DFT results

Formula  Case  Method  Remark  Thermodynamic threshold energy at 0 K [eV]
the gas-phase dissociative ionization e⁻ + Si(NH2)(OMe)2 → Si(NH2)(OMe) + OCH3⁺ (rearranged) + 2 e⁻  -  PBE0-D3(BJ)//ωB97X-D3(BJ)  not checked against measurements  10.11
F atom elimination from InF₂I upon gas-phase electron capture to leave the InFI⁻ anion  -  B2GP-PLYP-D3(BJ)//ωB97X-D3(BJ)  not checked against measurements  1.10
gas-phase dissociative electron attachment e⁻ + SnMe3(O2CH) → SnMe2(O2CH)⁻ + CH3  -  ωB97M-V//ωB97X-D3(BJ)  not checked against measurements  0.69
O atom elimination from WO(OH) upon gas-phase electron capture to leave the W(OH)⁻ anion  -  CCSD(T)//ωB97X-D3(BJ)  not checked against measurements  6.74
gas-phase dissociative electron attachment e⁻ + Hf(MeCp)Me(OMe) → Hf(MeCp)Me + OCH3⁻  -  ωB97M-V//ωB97X-D3(BJ)  not checked against measurements; spin-contaminated  3.70
gas-phase dissociative ionization e⁻ + Ti(C5Me5)(OMe) → Ti(OMe) + C5Me5⁺ + 2 e⁻  -  B2GP-PLYP-D3(BJ)//ωB97X-D3(BJ)  not checked against measurements; a ground state's spin is unsure  11.29
gas-phase ion-pair formation e⁻ + ZnMe2(PH3) → ZnMe(PH3)⁺ + CH3⁻ + e⁻  -  B2GP-PLYP-D3(BJ)//ωB97X-D3(BJ)  not checked against measurements  8.35
gas-phase dissociative electron attachment e⁻ + EtCOOH → C2H5 + HOCO⁻  parent molecule: propionic acid  B2GP-PLYP-D3(BJ)//ωB97X-D3(BJ)  not checked against measurements  2.52
the gas-phase dissociative electron attachment e⁻ + Mg(OMe) → Mg + OCH3⁻  -  B2GP-PLYP-D3(BJ)//ωB97X-D3(BJ)  not checked against measurements  1.05
electron-attachment-induced cleavage of vapor-phase WFCl₄ into neutral WFCl₃ and the atomic chlorine anion  -  ωB97M-V//ωB97X-D3(BJ)  not checked against measurements  -0.63
reaction WSF₃(g) + e⁻ → WF₃⁺(g) + S(g) + 2e⁻  -  B2GP-PLYP-D3(BJ)//ωB97X-D3(BJ)  not checked against measurements; a ground state's spin is unsure  13.55
gas-phase dissociative ionization e⁻ + BuPO3H2 → nBu⁺ (rearranged) + PO(OH)2 + 2 e⁻  parent molecule: butylphosphonic acid  PBE0-D3(BJ)//ωB97X-D3(BJ)  not checked against measurements  10.81
gas-phase dissociative electron attachment e⁻ + SnCl2(OMe2) → SnCl(OMe2)⁻ (as loosely held pieces) + Cl  -  ωB97M-V//ωB97X-D3(BJ)  not checked against measurements  3.13
gas-phase dissociative ionization e⁻ + PH(NHMe)2 → PH(NHMe) + NHMe⁺ (rearranged) + 2 e⁻  -  ωB97M-V//ωB97X-D3(BJ)  not checked against measurements  9.10
the gas-phase dissociative electron attachment e⁻ + NiH → Ni + H⁻  -  CCSD(T)//ωB97X-D3(BJ)  not checked against measurements  2.16
gas-phase electron-impact dissociative ionization TeO₂F₂ + e⁻ → TeO₂F⁺ (rearranged) + F + 2e⁻  -  r2SCAN-D4//ωB97X-D3(BJ)  not checked against measurements  13.39
gas-phase ion-pair formation e⁻ + HNMe2 → CH2NHMe⁺ + H⁻ + e⁻  parent molecule: dimethylamine  B2GP-PLYP-D3(BJ)//ωB97X-D3(BJ)  not checked against measurements  9.09
the gas-phase dissociative electron attachment e⁻ + MoCpH → MoCp⁻ + H  -  CCSD(T)//ωB97X-D3(BJ)  not checked against measurements; some of this molecule's thresholds have a large triples correction; a ground state's spin is unsure  2.08
gas-phase dissociative ionization e⁻ + Zr(vinyl)4 → Zr(vinyl)3 + C2H3⁺ + 2 e⁻  -  PBE0-D3(BJ)//ωB97X-D3(BJ)  not checked against measurements  11.80
gas-phase ion-pair formation e⁻ + Ge(tBu)Cl3 → Ge(tBu)Cl2⁺ + Cl⁻ + e⁻  -  B2GP-PLYP-D3(BJ)//ωB97X-D3(BJ)  not checked against measurements  7.80
gas-phase dissociative electron attachment e⁻ + Rh(EtCp)(CO)2 → Rh(CO)2 + EtCp⁻  -  r2SCAN-D4//ωB97X-D3(BJ)  not checked against measurements  2.13
gas-phase ion-pair formation e⁻ + V(O)Me2 → VMe2⁺ (rearranged) + O⁻ + e⁻  -  ωB97M-V//ωB97X-D3(BJ)  not checked against measurements; unsure, as CCSD(T) disagrees  11.21
gas-phase dissociative electron attachment e⁻ + SeH(NEtMe) → Se(NEtMe) + H⁻  -  r2SCAN-D4//ωB97X-D3(BJ)  not checked against measurements  1.93
H atom elimination from AlH₂(CF₃) upon gas-phase electron capture to leave the AlH(CF₃)⁻ anion  -  ωB97M-V//ωB97X-D3(BJ)  not checked against measurements  1.72
electron-attachment-induced dissociation of gaseous WBr into W⁻ and a neutral bromine atom  -  CCSD(T)//ωB97X-D3(BJ)  not checked against measurements  2.43
gas-phase ion-pair formation e⁻ + AlMe(NCO) → Al(NCO)⁺ + CH3⁻ + e⁻  -  r2SCAN-D4//ωB97X-D3(BJ)  not checked against measurements  10.63
gas-phase ion-pair dissociation e⁻ + MoO₂Cl(NH₂) → MoO₂(NH₂)⁺ + Cl⁻ + e⁻  -  PBE0-D3(BJ)//ωB97X-D3(BJ)  not checked against measurements  9.29
the gas-phase dissociative ionization e⁻ + Pd(allyl)(NH2) → Pd(allyl)⁺ + NH2 + 2 e⁻  -  CCSD(T)//ωB97X-D3(BJ)  not checked against measurements  9.36
gas-phase dissociative electron capture by [SnF₄(py)] producing F⁻ and neutral [SnF₃(py)]  py: pyridine  B2GP-PLYP-D3(BJ)//ωB97X-D3(BJ)  not checked against measurements  1.43
gas-phase dissociative ionization e⁻ + Ta(NtBu)(OH) → Ta(NtBu)⁺ + OH + 2 e⁻  -  ωB97M-V//ωB97X-D3(BJ)  not checked against measurements; spin-contaminated; a ground state's spin is unsure  12.01
the gas-phase dissociative ionization e⁻ + GaMe3(OMe2) → GaMe3⁺ + Me2O + 2 e⁻  -  PBE0-D3(BJ)//ωB97X-D3(BJ)  not checked against measurements  8.91
reaction TaI₄(g) + e⁻ → TaI₃⁺(g) + I(g) + 2e⁻  -  B2GP-PLYP-D3(BJ)//ωB97X-D3(BJ)  not checked against measurements; includes a large, rough spin-orbit shift  10.19